First-principles data

Task: estimate the ωB97M-V//PBE0-D3(BJ) result for the gas-phase reaction Rh(allyl)(C2H4)2 + NH3 → Rh(NH2)(C2H4)2 + propene (remark: not checked against measurements).
Answer: enthalpy of reaction at 298 K 108.1 kJ mol⁻¹, ΔG_rxn at 298 K and 1 bar 96 kJ mol⁻¹, ΔG_rxn at 500 K and 1 bar 88 kJ mol⁻¹ and ΔG_rxn at 700 K and 1 bar 80 kJ mol⁻¹

Task: estimate the r²SCAN+rVV10 result for a freestanding MgO thin film with (100) surfaces and 8 cation layers derived from the Fm-3m rocksalt structure (2×2 cell, with 2 × (O replaced by NH) on each face per 35 Å² cell) (remark: not checked against measurements).
Answer: effective coordination number in cation layer 1 from the surface, averaged over both faces 5.0, effective coordination number in cation layer 2 from the surface, averaged over both faces 5.9, effective coordination number in cation layer 3 from the surface, averaged over both faces 6.0 and effective coordination number in cation layer 4 from the surface, averaged over both faces 6.0

Q: What does r²SCAN-D4//ωB97X-D3(BJ) give for the electron-attachment-induced fragmentation of vapor-phase AsFCl into AsCl⁻ and neutral F (remark: not checked against measurements)?
A: The thermochemical onset at 0 K is 3.16 eV.

Task: estimate the HSE06 ΔSCF on r²SCAN geometries result for an In atom (with a share of the trapped electrons; neighbours O at 2.05, 2.13, 2.26 and 2.32 Å; nearest metal In at 2.76 Å; 2.5 Å from the defect) at interstitial H (charge -1; as a hydroxyl; nearest metals In at 2.5 Å, In at 2.5 Å, In at 2.8 Å, Zn at 2.8 Å and In at 3.0 Å) in a-InGaZnO4 (cooling rate 270 K/ps) (remark: not checked against measurements; a learned potential made the glass; metals trap two of the electrons, and in HSE06 such forms are almost never as stable as charge +1; without the cell's charged background, about 0.2 eV higher per unit of positive charge).
Answer: In 3d BE shift vs. mean In BE of the defect-free film -0.45 eV